First-principles data

wurtzite ZnO (101̄0) slab, initially bare and then modified by exchanging O for 2 Cl (0.7 per nm²), recoil ejection of ZnCl from the surface, single trajectory, E_recoil = 7.225 eV, ZnCl with its bridging ligands kicked collectively along the outward normal, 2 Zn–O + 1 Zn–Cl + 1 Cl–Zn bonds to the surface, Zn depth 1.71 Å below the top atom, cell area 1.34 nm², 0 K, leaving fragment = kicked atoms + ligands still attached − any lost by r2SCAN molecular dynamics (remark: may be off, as the trajectory didn't conserve energy well) => kinetic energy of the departing fragment along the normal (at 202.6 fs) 0.40 eV, kinetic energy of the departing fragment along the normal (at 271.6 fs) 0.55 eV
initially bare amorphous InGaZnO₄, with O replaced by 2 F at 7.7 per nm², recoil ejection of ZnF from the surface, kick along the outward normal to the group ZnF as a whole with ligands that it shared with its neighbours, which has 1 Zn-O, 3 Zn-F and 1 F-Ga bonds to the surface and whose Zn lies 1.01 Å below the highest atom, 1.16 nm² cell at 0 K, one trajectory after a recoil of 7.113 eV, the departing fragment being the kicked atoms with any ligands that hung on them, less any that have broken away by r2SCAN molecular dynamics (remark: may be off, as the trajectory didn't conserve energy well; a learned potential made the glass) => kinetic energy of the departing fragment along the normal (at 14.32 fs) 6.12 eV, kinetic energy of the departing fragment along the normal (at 28.79 fs) 4.79 eV, kinetic energy of the departing fragment along the normal (at 44.3 fs) 3.60 eV, kinetic energy of the departing fragment along the normal (at 61.71 fs) 2.49 eV, kinetic energy of the departing fragment along the normal (at 85.71 fs) 1.78 eV, kinetic energy of the departing fragment along the normal (at 112.61 fs) 1.17 eV
amorphous SiO₂ with 2.1 OSiMe3 and 2.1 OH groups per nm², recoil ejection of Si(OH)2 from the surface, single trajectory, 17.43 eV kick to the whole Si(OH)₂ group along the outward normal (2 Si-O surface bonds, Si 4.83 Å below the topmost atom), 1.45 nm² cell at 0 K, fragment taken as the kicked atoms with the ligands they carried, less any lost on the way by r2SCAN molecular dynamics (remark: may be off, as the trajectory didn't conserve energy well; a learned potential made the glass) => kinetic energy of the departing fragment along the normal (at 7.37 fs) 15.24 eV, kinetic energy of the departing fragment along the normal (at 14.98 fs) 11.71 eV, kinetic energy of the departing fragment along the normal (at 24.79 fs) 7.31 eV, kinetic energy of the departing fragment along the normal (at 35.83 fs) 4.84 eV, kinetic energy of the departing fragment along the normal (at 49.29 fs) 3.75 eV, kinetic energy of the departing fragment along the normal (at 65.87 fs) 2.23 eV
fluorinated α-Al2O3(0001), with 15.3 bridging F per nm², then modified (O replaced by 2 F: 0.7 per nm²), recoil ejection of AlF from the surface, single trajectory, 17.78 eV kick to the whole AlF group along the outward normal (3 Al-F surface bonds, Al 1.63 Å below the topmost atom), 1.37 nm² cell at 0 K, fragment taken as the kicked atoms with the ligands they carried, less any lost on the way by r2SCAN molecular dynamics => kinetic energy of the departing fragment along the normal (at 6.27 fs) 15.82 eV, kinetic energy of the departing fragment along the normal (at 12.79 fs) 11.98 eV, kinetic energy of the departing fragment along the normal (at 20.15 fs) 8.13 eV, kinetic energy of the departing fragment along the normal (at 29.85 fs) 4.71 eV, kinetic energy of the departing fragment along the normal (at 43.74 fs) 3.02 eV, kinetic energy of the departing fragment along the normal (at 59.68 fs) 2.09 eV